DFT results

Task: estimate the PET-MAD-S 1.6 (machine-learned potential) result for CsAgSiF6 (P312) (remark: without LO-TO splitting).
Answer: highest phonon wavenumber at q = 0 (without LO–TO splitting) 694 1/cm

Q: What does PBEsol give for TaNi (P4/nmm) (+1.5% biaxial strain in the (001) plane, other dimensions held) (remark: without LO-TO splitting)?
A: The highest phonon wavenumber at q = 0 (without LO–TO splitting) is 215 1/cm.

Q: What does r²SCAN+D3(BJ) give for SnZrSSe3 (P3m1) (remark: without LO-TO splitting)?
A: The highest phonon wavenumber at q = 0 (without LO–TO splitting) is 322 1/cm.

Task: estimate the GFN1-xTB (tight binding) result for RuCu8 (I4/mmm) (remark: without LO-TO splitting).
Answer: highest phonon wavenumber at q = 0 (without LO–TO splitting) 146 1/cm